crystal & space group & system & method & remark & result \\
\hline
zinc-blende InP & - & Ta incorporated on the In sublattice, charge +2, atom: In with 4 P at 2.54 to 2.66 Å, 4.2 Å from the defect & DFT-r2SCAN & - & ground-state partial charge on indium from Bader analysis 0.83 e; defect-induced change in the Bader charge on indium 0.01 e \\
protolytic equilibrium [Au(C2H4NO2)(H2O)] ⇌ [Au(C2H4NO2)(OH)]⁻ + H⁺ in aqueous medium & - & ligand, in any protonation state: glycinate & r2SCAN-D4/SMD//B3LYP-D4 with no outer waters and a literature proton hydration energy & the same calculation in ωB97M-V/SMD missed its lab check; the method's mean absolute error on like measurements is 4.0 log units & acidity constant pK_a at 25 °C 4.5 \\
HfB2 & P6/mmm & Cl interstitial defect, ground-state site, Cl source gas: Cl2 & PBEsol on rescaled r2SCAN geometries & not checked against measurements & solution energy E_sol excluding zero-point energy 11.87 eV; energy of dissolution (r2SCAN ZPVE included) 11.95 eV \\
hexagonal La2O3 & - & Cu incorporated on the La sublattice, charge -1, spin 1/2, about Cs symmetry, nucleus: Cu with 4 O at 1.93 to 2.12 Å and 2 La at 3.20 Å, part of the defect and with the most spin & r2SCAN on HSE06 geometries & not checked against measurements & CQ(⁶³Cu) 23.1 MHz \\
galena (PbS) & Fm-3m & interstitial W & r2SCAN+rVV10 & the spin is unsure; a lower state may be missing & number of unpaired electrons (q = +6) 0.0; number of unpaired electrons (q = +5) 1; number of unpaired electrons (q = +4) 2 \\
(2×1)-reconstructed Ge(100) surface with each dimer capped by one SH and one H and all SH on the same side of the row & - & band of the S-H stretch of weakly hydrogen-bonded SH bonded to Ge (2 modes per cell) at the reacting site before the step S-H* + MoO2Cl2 → S-MoO2Cl* + HCl, computational cell 1.3 nm² in area & r2SCAN+rVV10 & - & intensity-weighted ⟨ν̃_harm⟩ 2600 cm⁻¹; ν̃_harm with H replaced by ²H 1867 cm⁻¹ \\
a-TiSi2O6 & - & reaction Si-O + H2O → Si-OH + H-O of one molecule with one Si-O bond, for cleavage of an individual 1.66 Å Si–O bond chosen for a low-lying transition state, target Si bearing 4 O, departing O shared by 1 Si and 1 Ti, bridging angle 142° & rev-vdW-DF2 on r2SCAN+rVV10 geometries & not checked against measurements; a learned potential made the glass; other bonds change too; the search is unsure in glasses with a metal; counted from a lower form of the glass & pre-reactive complex energy relative to the separated reactants (free molecule and empty glass) -0.31 eV \\
heavily magnesium-doped 4H-SiC (P6_3mc) with 1.56% carbon-site substitution (7.6×10²⁰ cm⁻³) & - & dopants neutral and periodically repeated, site with 4 Si nearest neighbours (hexagonal), cell held at the undoped r2SCAN lattice, Wyckoff site symmetry m, SOC off & TASK on r2SCAN geometries & not checked against measurements; another form is close in energy, and other methods may prefer it & computed mean energy of the third-lowest minority-spin impurity band in the gap (above the valence band edge) 2.90 eV; computed bottom of the third-lowest minority-spin impurity band in the gap (above the valence band edge) 2.75 eV; computed top of the third-lowest minority-spin impurity band in the gap (above the valence band edge) 3.09 eV; filling of the third-lowest minority-spin impurity band in the gap 0.0 %; share on Mg of the third-lowest minority-spin impurity band in the gap 8 %; share on Mg's neighbors of the third-lowest minority-spin impurity band in the gap 42 % \\
the transition state of the gas-phase protolysis Ni(CH2CHCH2)2 + PH3 → Ni(CH2CHCH2)(PH2) + CH3CHCH2 & - & singlet path & ωB97X-D3(BJ) & - & interatomic distance R(Ni-C) of the cleaving bond 2.00 angstrom; Mayer bond order of the scissile nickel–carbon bond 1.47; interatomic distance R(H-P) of the cleaving bond 1.87 angstrom; Mayer bond order of the scissile hydrogen–phosphorus bond 0.38; distance between the Ni and P atoms of the bond being made 2.31 angstrom; forming-bond Ni-P Mayer BO 0.68 \\
single W adatom on Cu(111) with 0.25 ML Sb substituted into the top layer & - & - & transition-state theory on PBEsol with r2SCAN+rVV10's prefactor & not checked against measurements; the adatom is metastable, as it's lower once it enters or rearranges the surface; functionals disagree on its spin; the added element's arrangement is assumed & hop frequency per pathway in the easiest direction at 25 °C 1400 s⁻¹; hop frequency per pathway in the easiest direction at 100 °C 110000 s⁻¹; hop frequency per pathway in the easiest direction at 250 °C 1.6e+07 s⁻¹; hop frequency per pathway in the easiest direction at 400 °C 2.6e+08 s⁻¹ \\
borophosphosilicate glass with three B and two P to 14 Si (modelled as Si28B6P4O75) & - & reaction P-O + H2S → P-SH + H-O of one molecule with one P-O bond, at one 1.58 Å bond picked for a low transition state, with the attacked P bonded to 4 O, and the leaving O to 1 P and 1 Si at an angle of 131° to the bond & r2SCAN+rVV10 & this method missed its lab check on reaction energies; the glass is a bond-switching model & energy of reaction from the separated gas molecule and glass, negative when energetically favored 0.02 eV \\
a-InGaZnO4 (6.9 OH/nm²) & - & band of the Ga-O stretch of O bonded to Ga and Mo (mixed with the Mo-O stretch of O bonded to Ga and Mo; one mode per cell) at the reacting site after the step O-MoO2Cl* + H2O → O-MoO2(OH)* + HCl (earlier: MoO2Cl2 binds at O-H and loses Cl as HCl), computational cell 1.2 nm² in area & rev-vdW-DF2 & one small patch, and a learned potential made the glass; the product may have lower forms & avg. bond length (stretching bonds) 1.856 angstrom \\
4H-SiC & - & B–F complex (B_{C}–F_{i}), 4H polytype, charge -1, spin 1/2, on the quasi-cubic site of C, about Cs symmetry, nucleus: C with 4 Si at 1.86 to 1.93 Å, 4.49 Å from the atom with the most spin & PBEsol on HSE06 geometries & this charge is never the stable one & isotropic HFCC for ¹³C 4.42 MHz; dipolar part of the ¹³C hyperfine interaction, (A∥ − A_iso)/2 2.24 MHz; Voronoi atomic spin population ρ 0.019 electrons \\
reactant complex of the gas-phase ligand exchange Cu(P(CH3)3)(acac) + SiH3N(CH3)2 → Cu(N(CH3)2)(P(CH3)3) + SiH3OC(CH3)(CHC(CH3)(O)) & - & singlet; acac: acetylacetonate & ωB97X-D3(BJ) & - & relative entropy at 298 K and 1 bar (vs. separated reactants) -186.9 J/(mol K); sum of Hirshfeld atomic charges Σq over the fragment from reactant 1 -0.04 e \\
m-HfO2 & - & C–La complex (C_{O}–La_{Hf}), O sublattice position coordinated by 3 Hf atoms, mean separation 2.08 Å, total spin magnetization 2 μB (charge state +1), 1 μB (charge state 0), metastable state of the 0 defect & DD-r2SCAN & it has rearranged away from the named sites; one charge is never the lowest (negative U); such values missed their lab check & photoluminescence linewidth at 0 K for recombination of a conduction-band electron with the defect in charge state +1 0.46 eV \\
elementary step CHC* + O* → C2* + OH* on Rh(100) & - & - & rev-vdW-DF2 & this method missed its lab check & ETS − EIS, with the reactants adsorbed separately as the initial state 1.20 eV \\